Measurements on Nb (Im-3m) find a mean surface energy of 2.1 J/m² (high temperature, printed temperature unit doubtful). At the DFT-r2SCAN level, the (310) surface of niobium (Nb) shows an E<sub>surf</sub> of 2.42 J/m^2.
According to DFT-r2SCAN, a Mg<sub>2</sub>TeO<sub>5</sub>(100) slab in Cmcm has an E<sub>surf</sub> of 0.93 J/m^2.
According to DFT-r2SCAN, a Zr<sub>4</sub>NiCu(312) slab in I422 (without spin polarization) has an E<sub>surf</sub> of 1.84 J/m^2.
According to DFT-r2SCAN, the (111) surface of Ba4OF6 in P42/nmc has an E<sub>surf</sub> of 0.49 J/m^2.
According to DFT-r2SCAN, the (11-23) surface of LuBiO3 in R3c has an E<sub>surf</sub> of 1.02 J/m^2.
At the DFT-r2SCAN level, the (0001) surface of Bi2Sn2Te5 in P-3m1 shows an E<sub>surf</sub> of 0.04 J/m^2.
According to DFT-r2SCAN, a Ca<sub>2</sub>La<sub>2</sub>O<sub>5</sub>(110) slab in Cmce has an E<sub>surf</sub> of 0.90 J/m^2.
At the r²SCAN+rVV10 level, the (1 1 -1) surface plane of NaNdBr4 in P2/c (remark: perhaps lowered by a distortion) shows an E<sub>surf</sub> of 0.24 J/m^2.
At the DFT-r2SCAN level, an Y<sub>2</sub>Pt<sub>8</sub>B(151) slab in Amm2 shows an E<sub>surf</sub> of 1.51 J/m^2.
At the DFT-r2SCAN level, a La<sub>2</sub>Pt<sub>2</sub>O<sub>7</sub>(111) slab in Fd-3m (remark: may be polar) shows an E<sub>surf</sub> of 1.31 J/m^2.
According to DFT-r2SCAN, an Ag<sub>6</sub>BiF<sub>12</sub>(21-31) slab in R-3 has an E<sub>surf</sub> of 0.27 J/m^2.
According to DFT-r2SCAN, a La<sub>2</sub>ThSe<sub>5</sub>(011) slab in Pnma has an E<sub>surf</sub> of 0.56 J/m^2.
At the DFT-r2SCAN level, the (0001) surface of scandium oxysulfide (Sc<sub>2</sub>O<sub>2</sub>S) in P6<sub>3</sub>/mmc shows an E<sub>surf</sub> of 0.98 J/m^2.
According to DFT-r2SCAN, a HfZrO(110) slab in Pmn2<sub>1</sub> has an E<sub>surf</sub> of 1.82 J/m^2.
According to r²SCAN+rVV10, the (100) surface of BaTe3 in P-421m has an E<sub>surf</sub> of 0.42 J/m^2.
At the r²SCAN+rVV10 level, the (10-12) surface of Sc2BiSe in P-6m2 shows an E<sub>surf</sub> of 0.99 J/m^2.
According to DFT-r2SCAN, a Tm<sub>2</sub>Zn<sub>17</sub>(21-31) slab in R-3m has an E<sub>surf</sub> of 1.30 J/m^2.
At the r²SCAN+rVV10 level, an AgPd<sub>3</sub>S<sub>4</sub>(110) slab in P4<sub>2</sub>/m shows an E<sub>surf</sub> of 0.94 J/m^2.
At the DFT-r2SCAN level, a ZrWMo(011) slab in Imma shows an E<sub>surf</sub> of 3.14 J/m^2.
According to r²SCAN+rVV10, an ordered PbTe<sub>0.5</sub>Se<sub>0.5</sub>(10-11) slab in R-3m has an E<sub>surf</sub> of 0.47 J/m^2.
According to r²SCAN+D4, the (010) surface of ZrAsTe in Immm has an E<sub>surf</sub> of 0.51 J/m^2.
At the DFT-r2SCAN level, the (001) surface of SrMgCl4 in I41/a shows an E<sub>surf</sub> of 0.26 J/m^2.
According to DFT-r2SCAN, a MoZn<sub>7</sub>(111) slab in Fm-3m has an E<sub>surf</sub> of 1.21 J/m^2.
At the DFT-r2SCAN level, a Ta<sub>4</sub>NiAl(001) slab in P4/mcc (without spin polarization) shows an E<sub>surf</sub> of 2.86 J/m^2.
At the r²SCAN+rVV10 level, a MgZn<sub>2</sub>S<sub>3</sub>(310) slab in Cmc2<sub>1</sub> shows an E<sub>surf</sub> of 0.66 J/m^2.
At the r²SCAN+rVV10 level, the (11-20) surface of CdInSbTe in R3m shows an E<sub>surf</sub> of 0.46 J/m^2.
At the r²SCAN+rVV10 level, a Hf<sub>3</sub>SiC<sub>2</sub>(20-21) slab in P6<sub>3</sub>/mmc shows an E<sub>surf</sub> of 2.50 J/m^2.
According to DFT-r2SCAN, a Fe<sub>5</sub>B<sub>3</sub>(111) slab in I4/mcm has an E<sub>surf</sub> of 2.85 J/m^2.
At the DFT-r2SCAN level, an Ag<sub>5</sub>Au<sub>5</sub>Zn<sub>2</sub>(311) slab in C2/m shows an E<sub>surf</sub> of 0.90 J/m^2.
According to DFT-r2SCAN, the (100) surface of LaRh3P in P4mm has an E<sub>surf</sub> of 1.72 J/m^2.
According to r²SCAN+rVV10, the (10-1) surface of RbSb2Se4 in P-1 has an E<sub>surf</sub> of 0.24 J/m^2.
According to DFT-r2SCAN, a Mn<sub>3</sub>CrSe<sub>6</sub>(0001) slab in R-3 has an E<sub>surf</sub> of 0.39 J/m^2.